r²SCAN with HSE06 band edges predicts that Co on Sc's site in cubic Sc2O3 (space group Ia-3) (on the 8a site with 6 O neighbours at a mean 2.12 Å) (remark: less sure for a partly filled d or f shell; the host's gap may be too narrow; this method missed its lab check) has a (-/2-) level relative to the valence band maximum of 4.92 eV and a (-/2-) level's depth below the conduction band minimum of 0.77 eV.
r2SCAN predicts that Sc on Si's site next to Si on C's site in 4H-SiC (space group P63mc) (4H polytype, charge +3, Cs symmetry, local vibrational mode: the 3rd highest of 3, mostly of atoms other than the defect's Si, in a phonon gap) has a kinetic energy fraction of the mode localized on a C neighbor at 1.91 Å from the defect Si of 0.51, a proportion of the vibrational mode's kinetic energy localised on one silicon atom 2.43 Å from the defect's silicon of 0.04, a proportion of the vibrational mode's kinetic energy localised on one silicon atom 2.39 Å from the defect's silicon of 0.04, a proportion of the vibrational mode's kinetic energy localised on one silicon atom 2.44 Å from the defect's silicon of 0.04 and a kinetic energy fraction of the mode localized on a C neighbor at 1.88 Å from the defect Si of 0.02.
PBE0-D3(BJ)//ωB97X-D3(BJ) predicts that the gas-phase dissociative ionization e⁻ + Zr(tBu)(OMe)3 → Zr(OMe)3 + tBu⁺ + 2 e⁻ (remark: not checked against measurements) has a thermochemical onset at 0 K of 9.20 eV.
ωB97M-V/C-PCM//B3LYP-D4 gives attack by two HF(aq) on the SiN_x model cluster Si(OH)₃-NHSi(OH)₃ with rupture of the Si–N bond (3 further explicit waters, etchant at 1 mol/L, its parts already together, associative path) (remark: this method missed its lab check; ωB97M-V's Si-N barriers are far below those from measured etch rates) a Δ‡G at 25 °C (greatest increase from the reactants or any preceding local minimum) of 41.9 kJ/mol and a lg(k/s⁻¹) per bond from Eyring theory at 25 °C and c(preassociated etchant) = 1 mol/L of 5.4.